Simulation summary

Fe3Ga (Immm) (uniaxial [010] strain of +2%) was studied in PET-OMat-S (machine-learned potential), where its energy relative to the unstrained cell equals 1.072 meV/atom and its uniaxial stress, positive in tension equals 1.488 GPa.
Bi2OS2 (Ibam) ([100], [001] shear strain component = +3%) was studied in r2SCAN+D3(BJ), where its energy relative to the unstrained cell equals 0.858 meV/atom and its shear stress equals 0.547 GPa.
Within DFT-PBEsol, GaSb ([001], [110] shear strain component = +2.4%) is found to have an energy relative to the unstrained cell of 1.840 meV/atom and a shear stress of 0.905 GPa.
Within DFT-r2SCAN, CsScGeBr6 (P312) ([11-20], [0001] shear strain component = +3%) is found to have an energy relative to the unstrained cell of 0.540 meV/atom and a shear stress of 0.141 GPa.
Within Stillinger-Weber (force field), Cd2HgSe3 (Cc) (under biaxial strain of +1.5% in the (001) plane, other dimensions fixed) is found to have an energy relative to the unstrained cell of 4.830 meV/atom and a mean in-plane stress, positive in tension of 1.811 GPa.
Within MACE-MPA-0+D3(BJ) (machine-learned potential), Sc2GaN3 (I4/mmm) (under biaxial strain of +2% in the (001) plane, other dimensions fixed) is found to have an energy relative to the unstrained cell of 11.07 meV/atom and a mean in-plane stress, positive in tension of 7.723 GPa.
Within DFT (LDA), stibnite (Sb2S3) ((001) plane strained biaxially by +4.5%) is found to have an energy relative to the unstrained cell of 19.28 meV/atom and a mean in-plane stress, positive in tension of 2.804 GPa.
Rb2TeO3 (P321) ((0001) plane strained biaxially by -0.75%) was studied in PET-OMAD-S (machine-learned potential), where its energy relative to the unstrained cell equals 0.452 meV/atom and its mean in-plane stress, positive in tension equals -0.421 GPa.
Within DFT (LDA), 3R-AgInO2 (uniaxial [1-100] strain of +1.2%) is found to have an energy relative to the unstrained cell of 0.838 meV/atom and a uniaxial stress, positive in tension of 1.570 GPa.
SnGe2Si5 (P-42m) (+2% uniaxial strain along [001]) was studied in GFN1-xTB (tight binding), where its energy relative to the unstrained cell equals 2.119 meV/atom and its uniaxial stress, positive in tension equals 1.464 GPa.
cadmoselite (CdSe) ((11-20) plane strained biaxially by -1%) was studied in DFT-r2SCAN, where its energy relative to the unstrained cell equals 1.414 meV/atom and its mean in-plane stress, positive in tension equals -0.658 GPa.
SrSnO3 (Imma) (+6.75% shear strain between [001] and [100]) was studied in r2SCAN+D3(BJ)-ATM, where its energy relative to the unstrained cell equals 10.40 meV/atom and its shear stress equals 4.157 GPa.